Calculated properties

1. Cr1 Fe1 Mn2 N1 (#123): r²SCAN unscreened plasma energy of free electrons 3.57 eV, least unscreened plasma energy over polarisations 3.31 eV, lowest plasmon 12.36 eV, sunlight absorbed by an opaque piece 48 %, daylight through a 10 nm film 27 %, width of hyperbolic range 0.00 eV
2. Al2 Co1 (#227): r²SCAN unscreened plasma energy of free electrons 3.58 eV, sunlight absorbed by an opaque piece 47 %, daylight through a 10 nm film 26 %, mean interband ε2 from 800 to 2500 nm 22
3. Ga3 La2 Ni2 (#12): r²SCAN unscreened plasma energy of free electrons 3.76 eV, least unscreened plasma energy over polarisations 3.17 eV, lowest plasmon 13.10 eV, plasmonic quality −ε1/ε2 at 633 nm 0.06, sunlight absorbed by an opaque piece 40 %, daylight through a 10 nm film 24 %
4. IrPtZn2 (P4/mmm): r²SCAN unscreened plasma energy of free electrons 5.97 eV, least unscreened plasma energy over polarisations 5.70 eV, lowest plasmon 19.75 eV, plasmonic quality −ε1/ε2 at 633 nm 0.29, sunlight absorbed by an opaque piece 37 %, daylight through a 10 nm film 26 %
5. Ni2Ga3 (P-3m1): r²SCAN unscreened plasma energy of free electrons 5.54 eV, least unscreened plasma energy over polarisations 4.62 eV, lowest plasmon 14.99 eV, sunlight absorbed by an opaque piece 45 %, daylight through a 10 nm film 25 %, width of hyperbolic range 0.00 eV
6. Ca1 Cu2 (#74): r²SCAN unscreened plasma energy of free electrons 5.07 eV, least unscreened plasma energy over polarisations 4.55 eV, lowest plasmon 7.57 eV, plasmonic quality −ε1/ε2 at 633 nm 0.56, sunlight absorbed by an opaque piece 34 %, daylight through a 10 nm film 32 %
7. Eu1 Pd3 (#221): r²SCAN unscreened plasma energy of free electrons 3.31 eV, lowest plasmon 9.86 eV, sunlight absorbed by an opaque piece 54 %, daylight through a 10 nm film 31 %, mean interband ε2 from 800 to 2500 nm 15
8. Mo2 Nb3 Rh1 (#65): r²SCAN unscreened plasma energy of free electrons 3.49 eV, least unscreened plasma energy over polarisations 3.30 eV, lowest plasmon 11.65 eV, plasmonic quality −ε1/ε2 at 633 nm 0.31, sunlight absorbed by an opaque piece 33 %, daylight through a 10 nm film 12 %
9. Zr3Te4 (P63/m): r2SCAN+rVV10 unscreened plasma energy of free electrons 1.71 eV, least unscreened plasma energy over polarisations 1.40 eV, lowest plasmon 17.17 eV, sunlight absorbed by an opaque piece 58 %, daylight through a 10 nm film 46 %, width of hyperbolic range 0.00 eV
10. Pt7 Ti3 (#12): r²SCAN unscreened plasma energy of free electrons 2.26 eV, least unscreened plasma energy over polarisations 1.43 eV, sunlight absorbed by an opaque piece 41 %, daylight through a 10 nm film 11 %, width of hyperbolic range 0.00 eV, mean interband ε2 from 800 to 2500 nm 41
11. Ga1 Pd8 Ta2 (#71): r²SCAN unscreened plasma energy of free electrons 3.14 eV, least unscreened plasma energy over polarisations 1.88 eV, lowest plasmon 22.74 eV, sunlight absorbed by an opaque piece 44 %, daylight through a 10 nm film 15 %, width of hyperbolic range 0.00 eV
12. Cu1 Pt1 Ta1 Zn1 (#216): r²SCAN unscreened plasma energy of free electrons 2.07 eV, lowest plasmon 15.75 eV, interband onset 0.65 eV, sunlight absorbed by an opaque piece 46 %, daylight through a 10 nm film 17 %, mean interband ε2 from 800 to 2500 nm 20
13. La4 O1 (#221): r2SCAN+rVV10 unscreened plasma energy of free electrons 4.77 eV, lowest plasmon 7.39 eV, plasmonic quality −ε1/ε2 at 633 nm 1.0, sunlight absorbed by an opaque piece 25 %, daylight through a 10 nm film 25 %, mean interband ε2 from 800 to 2500 nm 48
14. NiCuSb4 (P21/c): r²SCAN unscreened plasma energy of free electrons 4.47 eV, lowest plasmon 16.35 eV, plasmonic quality −ε1/ε2 at 633 nm 0.27, sunlight absorbed by an opaque piece 32 %, daylight through a 10 nm film 12 %, width of hyperbolic range 0.00 eV
15. B19 ZrPd: r²SCAN unscreened plasma energy of free electrons 5.32 eV, least unscreened plasma energy over polarisations 4.69 eV, lowest plasmon 12.23 eV, plasmonic quality −ε1/ε2 at 633 nm 0.52, sunlight absorbed by an opaque piece 39 %, daylight through a 10 nm film 38 %
16. Ge2 La3 Pd4 (#12): r²SCAN unscreened plasma energy of free electrons 2.82 eV, least unscreened plasma energy over polarisations 1.68 eV, lowest plasmon 11.07 eV, plasmonic quality −ε1/ε2 at 633 nm 0.38, sunlight absorbed by an opaque piece 44 %, daylight through a 10 nm film 38 %
17. Cd1 Co1 Tb4 (#216): r²SCAN unscreened plasma energy of free electrons 1.80 eV, lowest plasmon 12.22 eV, sunlight absorbed by an opaque piece 40 %, daylight through a 10 nm film 21 %, mean interband ε2 from 800 to 2500 nm 44
18. Hf3 N1 Ti1 (#12): r²SCAN unscreened plasma energy of free electrons 2.83 eV, least unscreened plasma energy over polarisations 2.68 eV, lowest plasmon 15.96 eV, sunlight absorbed by an opaque piece 47 %, daylight through a 10 nm film 23 %, width of hyperbolic range 0.00 eV
19. Cu1 La2 N1 P1 (#11): r²SCAN unscreened plasma energy of free electrons 2.32 eV, least unscreened plasma energy over polarisations 1.59 eV, lowest plasmon 13.25 eV, sunlight absorbed by an opaque piece 64 %, daylight through a 10 nm film 49 %, width of hyperbolic range 0.00 eV
20. B6 C3 Nb7 (#65): r²SCAN unscreened plasma energy of free electrons 3.23 eV, least unscreened plasma energy over polarisations 2.13 eV, lowest plasmon 23.71 eV, sunlight absorbed by an opaque piece 41 %, daylight through a 10 nm film 12 %, width of hyperbolic range 0.00 eV
21. Sc2SbP (R-3m): r²SCAN unscreened plasma energy of free electrons 2.99 eV, least unscreened plasma energy over polarisations 2.62 eV, lowest plasmon 16.55 eV, sunlight absorbed by an opaque piece 57 %, daylight through a 10 nm film 34 %, width of hyperbolic range 0.00 eV
22. Al1 La1 Ni1 Zn2 (#44): r²SCAN unscreened plasma energy of free electrons 5.02 eV, least unscreened plasma energy over polarisations 3.98 eV, lowest plasmon 13.16 eV, plasmonic quality −ε1/ε2 at 633 nm 0.32, sunlight absorbed by an opaque piece 34 %, daylight through a 10 nm film 29 %
23. Al2 Pt5 Zn1 (#65): r²SCAN unscreened plasma energy of free electrons 3.12 eV, least unscreened plasma energy over polarisations 2.82 eV, lowest plasmon 18.32 eV, sunlight absorbed by an opaque piece 42 %, daylight through a 10 nm film 17 %, width of hyperbolic range 0.00 eV
24. Ge1 Ni1 Ru1 (#8): r²SCAN unscreened plasma energy of free electrons 3.58 eV, least unscreened plasma energy over polarisations 2.72 eV, lowest plasmon 21.72 eV, plasmonic quality −ε1/ε2 at 633 nm 0.09, sunlight absorbed by an opaque piece 40 %, daylight through a 10 nm film 21 %
25. PdCuAg2 (Pmma): r²SCAN unscreened plasma energy of free electrons 6.84 eV, least unscreened plasma energy over polarisations 6.57 eV, plasmonic quality −ε1/ε2 at 633 nm 0.66, sunlight absorbed by an opaque piece 30 %, daylight through a 10 nm film 32 %, width of hyperbolic range 0.00 eV
26. Ca2Al3Si (R-3m): r²SCAN unscreened plasma energy of free electrons 4.98 eV, least unscreened plasma energy over polarisations 4.70 eV, lowest plasmon 13.90 eV, plasmonic quality −ε1/ε2 at 633 nm 0.28, sunlight absorbed by an opaque piece 38 %, daylight through a 10 nm film 21 %
27. Ba1 Bi12 Ni4 (#204): r2SCAN+rVV10 unscreened plasma energy of free electrons 3.88 eV, lowest plasmon 14.23 eV, plasmonic quality −ε1/ε2 at 633 nm 0.41, sunlight absorbed by an opaque piece 34 %, daylight through a 10 nm film 19 %, mean interband ε2 from 800 to 2500 nm 47
28. Nb8 Rh1 Ti2 (#12): r²SCAN unscreened plasma energy of free electrons 4.07 eV, least unscreened plasma energy over polarisations 3.86 eV, lowest plasmon 10.61 eV, plasmonic quality −ε1/ε2 at 633 nm 0.46, sunlight absorbed by an opaque piece 31 %, daylight through a 10 nm film 20 %
29. Mg2HfAl5 (I4/mmm): r²SCAN unscreened plasma energy of free electrons 5.00 eV, least unscreened plasma energy over polarisations 4.87 eV, lowest plasmon 15.34 eV, plasmonic quality −ε1/ε2 at 633 nm 0.17, sunlight absorbed by an opaque piece 34 %, daylight through a 10 nm film 12 %
30. Co2 Hf1 Mg1 (#225): r²SCAN unscreened plasma energy of free electrons 3.01 eV, lowest plasmon 15.35 eV, sunlight absorbed by an opaque piece 45 %, daylight through a 10 nm film 24 %, mean interband ε2 from 800 to 2500 nm 34
31. Al1 Cu1 Pt1 (#12): r²SCAN unscreened plasma energy of free electrons 6.92 eV, least unscreened plasma energy over polarisations 6.44 eV, lowest plasmon 18.92 eV, plasmonic quality −ε1/ε2 at 633 nm 0.88, sunlight absorbed by an opaque piece 31 %, daylight through a 10 nm film 39 %
32. O6 Pt2 Sc1 (#162): r²SCAN unscreened plasma energy of free electrons 1.53 eV, least unscreened plasma energy over polarisations 1.31 eV, lowest plasmon 10.22 eV, sunlight absorbed by an opaque piece 79 %, daylight through a 10 nm film 80 %, width of hyperbolic range 0.00 eV